r2SCAN+D3(BJ) run on cubic Rh2CuO4, neutral Va_Cu, 28-atom simulation cell finished: near-Fermi-level density of states (DOS, window half-width ≈ 0.4 eV) = 0.675 states/eV per atom, spin polarization near the Fermi level = -48.06 %, net spin magnetization integrated over the cell = 4.932 μB, largest single-site spin moment (m_max) = 0.424 μB
HSE06 run on monoclinic Al2In4N5As (space group Cm, monoclinic), Zn_Al (4-fold site), 1/6 substitution finished: near-Fermi-level density of states (DOS, window half-width ≈ 0.4 eV) = 0.028 states/eV per atom
r2SCAN-L run on Ti2Pd2Ni2InAl (space group P-4m2) finished: near-Fermi-level density of states (DOS, window half-width ≈ 0.4 eV) = 0.770 states/eV per atom
r2SCAN+rVV10 run on orthorhombic Cu6Au5Ni (space group Cmmm, orthorhombic) finished: near-Fermi-level density of states (DOS, window half-width ≈ 0.4 eV) = 0.312 states/eV per atom
PBEsol run on monoclinic ZrHf7C2N2 (space group C2, monoclinic) finished: near-Fermi-level density of states (DOS, window half-width ≈ 0.4 eV) = 0.477 states/eV per atom, mixing energy relative to Zr4CN and Hf4CN in the I-4m2 structure = -2.957 meV per atom
r2SCAN+rVV10 run on RhCoAl2 (space group Fm-3m), neutral Rh-on-Al antisite, 32-atom cell finished: near-Fermi-level density of states (DOS, window half-width ≈ 0.4 eV) = 0.441 states/eV per atom
PBEsol run on trigonal Al3NiY3Ge2 (space group P31m, trigonal) finished: near-Fermi-level density of states (DOS, window half-width ≈ 0.4 eV) = 0.447 states/eV per atom
r2SCAN+SOC run on tetragonal V5Se4 (space group I4/m, tetragonal), La_V (12-fold site), 1/15 substitution finished: near-Fermi-level density of states (DOS, window half-width ≈ 0.4 eV) = 0.821 states/eV per atom
PBEsol run on InCo2Cr Heusler alloy finished: near-Fermi-level density of states (DOS, window half-width ≈ 0.4 eV) = 1.166 states/eV per atom, spin polarization near the Fermi level = 65.31 %, largest single-site spin moment (m_max) = 1.726 μB
HSE06+D3(BJ) run on trigonal W3TaSe7Te (space group P3m1, trigonal) (remark: doubtful: the cells may be in different spin or electronic states, so their differences needn't come from the stated change) finished: near-Fermi-level density of states (DOS, window half-width ≈ 0.4 eV) = 0.198 states/eV per atom
r2SCAN+SOC run on tetragonal Hf5Te4 (space group I4/m, tetragonal), Na_Hf (12-fold site), 1/15 substitution finished: near-Fermi-level density of states (DOS, window half-width ≈ 0.4 eV) = 0.526 states/eV per atom
r²SCAN run on tetragonal MoLuRa2O6 (space group I4/mmm, tetragonal), Se_O, 1/18 substitution finished: near-Fermi-level density of states (DOS, window half-width ≈ 0.4 eV) = 0.432 states/eV per atom
HSE06 run on hexagonal Ni2La2GeAs (space group P-6m2, hexagonal), In_Ge, 1/4 substitution finished: near-Fermi-level density of states (DOS, window half-width ≈ 0.4 eV) = 0.467 states/eV per atom
PBEsol run on γ2-Mn5Al8 (space group R3m), Hf substituting for Mn (next to 3 Al and 9 Mn), 1 in 10 finished: near-Fermi-level density of states (DOS, window half-width ≈ 0.4 eV) = 0.620 states/eV per atom, spin polarization near the Fermi level = -31.32 %, net spin magnetization integrated over the cell = 15.35 μB, largest single-site spin moment (m_max) = 2.272 μB
HSE12s run on PtAu7 (space group Fm-3m), neutral Pt vacancy, 32-atom cell finished: near-Fermi-level density of states (DOS, window half-width ≈ 0.4 eV) = 0.234 states/eV per atom
r²SCAN run on cubic InCu6O8Cl (space group Fm-3m, cubic), neutral Va_O, 32-atom simulation cell finished: near-Fermi-level density of states (DOS, window half-width ≈ 0.4 eV) = 0.458 states/eV per atom
PBEsol run on WIr2Rh (space group Amm2), neutral W vacancy (site 1 of 2), 32-atom cell finished: near-Fermi-level density of states (DOS, window half-width ≈ 0.4 eV) = 0.607 states/eV per atom
PBEsol run on orthorhombic Cu2NiCo2Ru3 (space group C222, orthorhombic), Pd_Co (site 2 of 2), 1/8 substitution finished: near-Fermi-level density of states (DOS, window half-width ≈ 0.4 eV) = 1.322 states/eV per atom, spin polarization near the Fermi level = -14.45 %, net spin magnetization integrated over the cell = 9.648 μB, largest single-site spin moment (m_max) = 1.064 μB
r²SCAN run on monoclinic Ge6C (space group C2/m, monoclinic), Sb_Ge (site 5 of 6), 1/24 substitution finished: near-Fermi-level density of states (DOS, window half-width ≈ 0.4 eV) = 0.090 states/eV per atom
HSE06 run on tetragonal Ag2LaSi2 (space group I4/mmm, tetragonal) finished: near-Fermi-level density of states (DOS, window half-width ≈ 0.4 eV) = 0.220 states/eV per atom
r²SCAN run on monoclinic Y3LuAs2SbBi (space group Pm, monoclinic) finished: near-Fermi-level density of states (DOS, window half-width ≈ 0.4 eV) = 0.134 states/eV per atom, mixing energy relative to Lu4As2SbBi and Y4As2SbBi in the P2/m structure = 1.558 meV per atom
r2SCAN+SOC run on hexagonal Ni12Hf2P7 (space group P-6, hexagonal) finished: near-Fermi-level density of states (DOS, window half-width ≈ 0.4 eV) = 0.446 states/eV per atom
OFR2 run on orthorhombic RhIrSr6 (space group Amm2, orthorhombic), neutral Va_Sr (site 2 of 4), 24-atom simulation cell finished: near-Fermi-level density of states (DOS, window half-width ≈ 0.4 eV) = 0.615 states/eV per atom
PBEsol run on hexagonal CoCsCl3 (space group P6_3/mmc, hexagonal), Cu_Co, 25% Cu-doped finished: near-Fermi-level density of states (DOS, window half-width ≈ 0.4 eV) = 0.707 states/eV per atom, spin polarization near the Fermi level = -52.62 %, net spin magnetization integrated over the cell = 8.975 μB, largest single-site spin moment (m_max) = 2.464 μB
r²SCAN run on Ba3LaTa2O9 (space group P-3m1), Ti substituting for Ta, 1 in 6 finished: near-Fermi-level density of states (DOS, window half-width ≈ 0.4 eV) = 0.214 states/eV per atom
r2SCAN+D3(BJ) run on trigonal PtSnSSe3 (space group P3m1, trigonal), neutral Va_Pt, 24-atom simulation cell finished: near-Fermi-level density of states (DOS, window half-width ≈ 0.4 eV) = 0.163 states/eV per atom
SG4 run on orthorhombic CuLa2O4 finished: near-Fermi-level density of states (DOS, window half-width ≈ 0.4 eV) = 0.154 states/eV per atom
HSE06 run on Pd9In2Sb (space group P4/mmm) finished: near-Fermi-level density of states (DOS, window half-width ≈ 0.4 eV) = 0.358 states/eV per atom
HSE06 run on tetragonal Al2NiIr2MnTi2 (space group P-4m2, tetragonal), Ru_Ir (site 1 of 2), 1/8 substitution finished: near-Fermi-level density of states (DOS, window half-width ≈ 0.4 eV) = 0.239 states/eV per atom
HSE06 run on monoclinic MoTi3C3N (space group Cm, monoclinic) finished: near-Fermi-level density of states (DOS, window half-width ≈ 0.4 eV) = 0.281 states/eV per atom
r²SCAN run on Ni7Zn (space group Fm-3m), Co substituting for Ni (next to 12 Ni), 1 in 28 finished: near-Fermi-level density of states (DOS, window half-width ≈ 0.4 eV) = 0.945 states/eV per atom, spin polarization near the Fermi level = -64.23 %, net spin magnetization integrated over the cell = 18.22 μB, largest single-site spin moment (m_max) = 2.071 μB
LDA run on cubic ZnCoY2 (space group Fm-3m, cubic), Ni_Co, 1/8 substitution finished: near-Fermi-level density of states (DOS, window half-width ≈ 0.4 eV) = 0.763 states/eV per atom